DFT results

When a free-standing 0.24 nm thick (111) film of Au in Fm-3m (1 atomic layer) is calculated with RPBE on rescaled r2SCAN geometries (remark: not checked against measurements), the energy per atom relative to the bulk crystal at 0 K is 0.309 eV per atom and the excess energy normalized by the nominal surface area at 0 K is 0.32 J m-2.
When a suspended (111)-oriented film, 1.12 nm in thickness, of RhAl in No. 221 (13-layer slab, Al-terminated on both sides) is calculated with r2SCAN (remark: not checked against measurements), the energy per atom relative to the bulk crystal at 0 K (excess atoms referenced to Al metal) is 0.243 eV per atom and the E_excess/A_nominal at 0 K (surplus atoms vs. metallic Al) is 1.65 J m-2.
When a free-standing 0.69 nm thick (100) film of ZrN in Fm-3m (3 atomic layers) is calculated with PBEsol on rescaled r2SCAN geometries (remark: not checked against measurements), the energy per atom relative to the bulk crystal at 0 K is 0.343 eV per atom and the excess energy normalized by the nominal surface area at 0 K is 1.59 J m-2.
When a suspended (001)-oriented film, 0.21 nm in thickness, of TiSi2 in No. 70 (1 monolayer, setting with a shortest and c longest) is calculated with PBEsol on rescaled r2SCAN geometries (remark: not checked against measurements), the energy per atom relative to the bulk crystal at 0 K is 1.766 eV per atom and the excess energy normalized by the nominal surface area at 0 K is 2.17 J m-2.
When a free-standing [100] nanowire (d = 1.21 nm) of Rh in No. 225 (32 atoms/cell) is calculated with PBEsol on rescaled r2SCAN geometries (remark: not checked against measurements), the energy per atom relative to the bulk crystal at 0 K is 0.843 eV per atom and the excess energy normalized by the nominal surface area at 0 K is 3.02 J m-2.
When a suspended (0001)-oriented film, 0.8 nm in thickness, of MoP in No. 187 (5-layer slab, P-terminated on both sides) is calculated with r2SCAN (remark: not checked against measurements), the energy per atom relative to the bulk crystal at 0 K (excess atoms referenced to black phosphorus) is 0.336 eV per atom and the surface energy per nominal area at 0 K (excess atoms referenced to black phosphorus) is 1.48 J m-2.
When a suspended (110)-oriented film, 2.23 nm in thickness, of NiAl in No. 221 (thickness of 11 atomic planes) is calculated with RPBE on rescaled r2SCAN geometries (remark: not checked against measurements), the energy per atom relative to the bulk crystal at 0 K is 0.098 eV per atom and the excess energy normalized by the nominal surface area at 0 K is 1.44 J m-2.
When a free-standing 0.47 nm thick (111) film of Al3Sc in Pm-3m (2 atomic layers) is calculated with PBEsol on rescaled r2SCAN geometries (remark: not checked against measurements), the energy per atom relative to the bulk crystal at 0 K is 0.657 eV per atom and the excess energy normalized by the nominal surface area at 0 K is 1.47 J m-2.
When a suspended (100)-oriented film, 0.75 nm in thickness, of IrAl in No. 221 (5-layer slab, Al-terminated on both sides) is calculated with RPBE on rescaled r2SCAN geometries (remark: not checked against measurements), the energy per atom relative to the bulk crystal at 0 K (excess atoms referenced to Al metal) is 0.334 eV per atom and the E_excess/A_nominal at 0 K (surplus atoms vs. metallic Al) is 1.46 J m-2.
When a free-standing [100] nanowire (d = 0.85 nm) of TiAl in No. 123 (indices of the four-atom cell, 14 atoms per repeat, as Al7Ti7) is calculated with RPBE on rescaled r2SCAN geometries (remark: not checked against measurements), the energy per atom relative to the bulk crystal at 0 K is 0.953 eV per atom and the excess energy normalized by the nominal surface area at 0 K is 1.97 J m-2.
When a suspended (111)-oriented film, 0.76 nm in thickness, of RuSi in No. 221 (9-layer slab, Si-terminated on both sides) is calculated with PBEsol on rescaled r2SCAN geometries (remark: not checked against measurements), the formation energy per atom relative to the bulk compound at 0 K (chemical potential of excess atoms taken from silicon in the diamond structure) is 0.347 eV per atom and the surface energy per nominal area at 0 K (excess atoms referenced to diamond-cubic Si) is 1.71 J m-2.
We ran PBEsol on rescaled r2SCAN geometries on a free-standing 1.74 nm thick (111) film of CoSi2 in Fm-3m (17 atomic layers, both faces Si-terminated and cut 1.53 Å above the next Si layer) (remark: not checked against measurements) and found that its formation energy per atom relative to the bulk compound at 0 K (chemical potential of excess atoms taken from silicon in the diamond structure) is 0.172 eV per atom and its surface energy per nominal area at 0 K (excess atoms referenced to diamond-cubic Si) is 1.92 J m-2.
When a free-standing [2-1-10] nanowire (d = 2.12 nm) of Os in No. 194 (69 atoms/cell) is calculated with r2SCAN (remark: not checked against measurements), the energy per atom relative to the bulk crystal at 0 K is 0.614 eV per atom and the excess energy normalized by the nominal surface area at 0 K is 3.71 J m-2.
We ran PBEsol on rescaled r2SCAN geometries on a free-standing [2-1-10] nanowire (d = 1.21 nm) of WC in No. 187 (wire stoichiometry W16C16, 32 atoms in the 1D unit cell) (remark: not checked against measurements) and found that its energy per atom relative to the bulk crystal at 0 K is 0.952 eV per atom and its excess energy normalized by the nominal surface area at 0 K is 4.45 J m-2.
We ran PBEsol on rescaled r2SCAN geometries on a suspended (100)-oriented film, 1.75 nm in thickness, of CoSi in No. 198 (thickness 32 atomic layers, two mixed Co/Si surfaces, each cut 1.32 Å above the underlying Co/Si layer) (remark: not checked against measurements) and found that its energy per atom relative to the bulk crystal at 0 K is 0.225 eV per atom and its excess energy normalized by the nominal surface area at 0 K is 3.00 J m-2.
When a free-standing [100] nanowire (d = 0.83 nm) of TiN in No. 225 (wire stoichiometry Ti12N12, 24 atoms in the 1D unit cell) is calculated with PBEsol on rescaled r2SCAN geometries (remark: not checked against measurements), the energy per atom relative to the bulk crystal at 0 K is 0.542 eV per atom and the excess energy normalized by the nominal surface area at 0 K is 1.92 J m-2.
We ran r2SCAN on a suspended (001)-oriented film, 1.93 nm in thickness, of Al3Ti in No. 139 (D022 structure, 9 atomic layers, both faces Al-terminated) (remark: not checked against measurements) and found that its energy per atom relative to the bulk crystal at 0 K (excess atoms referenced to Al metal) is 0.135 eV per atom and its E_excess/A_nominal at 0 K (surplus atoms vs. metallic Al) is 1.34 J m-2.
We ran RPBE on rescaled r2SCAN geometries on a free-standing [110] nanowire (d = 0.48 nm) of WSi2 in No. 139 (wire stoichiometry W2Si4, 6 atoms in the 1D unit cell) (remark: not checked against measurements; partly reconstructed from the ideal cut; run without spin, though it may be magnetic) and found that its energy per atom relative to the bulk crystal at 0 K is 1.362 eV per atom and its excess energy normalized by the nominal surface area at 0 K is 1.89 J m-2.
When a free-standing 1.81 nm thick (111) film of RuAl in Pm-3m (21 atomic layers, both faces Al-terminated) is calculated with r2SCAN (remark: not checked against measurements), the energy per atom relative to the bulk crystal at 0 K (excess atoms referenced to Al metal) is 0.183 eV per atom and the E_excess/A_nominal at 0 K (surplus atoms vs. metallic Al) is 1.99 J m-2.
When a free-standing [100] nanowire (d = 0.45 nm) of PtSi in No. 62 (wire stoichiometry Pt3Si3, 6 atoms in the 1D unit cell) is calculated with RPBE on rescaled r2SCAN geometries (remark: not checked against measurements; partly reconstructed from the ideal cut), the energy per atom relative to the bulk crystal at 0 K is 1.122 eV per atom and the excess energy normalized by the nominal surface area at 0 K is 1.32 J m-2.
When a free-standing 0.49 nm thick (110) film of Co in Fm-3m (4 atomic layers) is calculated with PBEsol (remark: not checked against measurements), the energy per atom relative to the bulk crystal at 0 K is 0.758 eV per atom and the excess energy normalized by the nominal surface area at 0 K is 2.87 J m-2.
When a suspended (100)-oriented film, 0.42 nm in thickness, of CoAl in No. 221 (3-layer slab, Al-terminated on both sides) is calculated with r2SCAN on rescaled PBEsol geometries (remark: not checked against measurements), the energy per atom relative to the bulk crystal at 0 K (excess atoms referenced to Al metal) is 0.433 eV per atom and the E_excess/A_nominal at 0 K (surplus atoms vs. metallic Al) is 1.31 J m-2.
We ran RPBE on rescaled r2SCAN geometries on a suspended (111)-oriented film, 0.46 nm in thickness, of Al in No. 225 (thickness of 2 atomic planes) (remark: not checked against measurements) and found that its energy per atom relative to the bulk crystal at 0 K is 0.327 eV per atom and its excess energy normalized by the nominal surface area at 0 K is 0.73 J m-2.
When a free-standing [110] nanowire (d = 0.8 nm) of NbAs in No. 109 (wire stoichiometry Nb7As7, 14 atoms in the 1D unit cell) is calculated with r2SCAN (remark: not checked against measurements; partly reconstructed from the ideal cut), the energy per atom relative to the bulk crystal at 0 K is 0.776 eV per atom and the excess energy normalized by the nominal surface area at 0 K is 1.41 J m-2.
When a free-standing 0.47 nm thick (110) film of Nb in Im-3m (2 atomic layers) is calculated with RPBE on rescaled r2SCAN geometries (remark: not checked against measurements), the energy per atom relative to the bulk crystal at 0 K is 0.957 eV per atom and the excess energy normalized by the nominal surface area at 0 K is 1.94 J m-2.
When a suspended (100)-oriented film, 1.22 nm in thickness, of PtAl in No. 198 (thickness 10 atomic layers, two mixed Al/Pt surfaces, each cut 0.92 Å above the underlying Al/Pt layer) is calculated with PBEsol on rescaled r2SCAN geometries (remark: not checked against measurements), the energy per atom relative to the bulk crystal at 0 K is 0.245 eV per atom and the excess energy normalized by the nominal surface area at 0 K is 1.66 J m-2.
We ran RPBE on rescaled r2SCAN geometries on a free-standing 0.57 nm diameter [10-10] nanowire of TaN in P-6m2 (12 atoms per repeat, as Ta6N6) (remark: not checked against measurements; run without spin, though it may be magnetic) and found that its energy per atom relative to the bulk crystal at 0 K is 1.364 eV per atom and its excess energy normalized by the nominal surface area at 0 K is 2.83 J m-2.
When a suspended (110)-oriented film, 0.57 nm in thickness, of CuAl2 in No. 140 (5-layer slab, Al-terminated on both sides, outermost Al–Al interlayer spacing 1.35 Å before relaxation) is calculated with PBEsol on rescaled r2SCAN geometries (remark: not checked against measurements), the energy per atom relative to the bulk crystal at 0 K (excess atoms referenced to Al metal) is 0.374 eV per atom and the E_excess/A_nominal at 0 K (surplus atoms vs. metallic Al) is 1.17 J m-2.
We ran r2SCAN on a free-standing [100] nanowire (d = 0.48 nm) of Mo3Al in No. 223 (wire stoichiometry Al2Mo4, 6 atoms in the 1D unit cell) (remark: not checked against measurements) and found that its energy per atom relative to the bulk crystal at 0 K (excess atoms referenced to Al metal) is 2.146 eV per atom and its E_excess/A_nominal at 0 K (surplus atoms vs. metallic Al) is 2.74 J m-2.
When a suspended (100)-oriented film, 1.82 nm in thickness, of Ta in No. 229 (thickness of 11 atomic planes) is calculated with r2SCAN (remark: not checked against measurements), the energy per atom relative to the bulk crystal at 0 K is 0.330 eV per atom and the excess energy normalized by the nominal surface area at 0 K is 2.66 J m-2.
We ran PBEsol on rescaled r2SCAN geometries on a free-standing [100] nanowire (d = 1.64 nm) of TaAs in No. 109 (wire stoichiometry Ta21As21, 42 atoms in the 1D unit cell) (remark: not checked against measurements; partly reconstructed from the ideal cut) and found that its energy per atom relative to the bulk crystal at 0 K is 0.589 eV per atom and its excess energy normalized by the nominal surface area at 0 K is 2.26 J m-2.
When a free-standing 0.44 nm diameter [2-1-10] nanowire of Ru in P63/mmc (3 atoms per repeat) is calculated with r2SCAN (remark: not checked against measurements; magnetic here, unlike the bulk, perhaps spuriously), the energy per atom relative to the bulk crystal at 0 K is 2.640 eV per atom and the excess energy normalized by the nominal surface area at 0 K is 3.41 J m-2.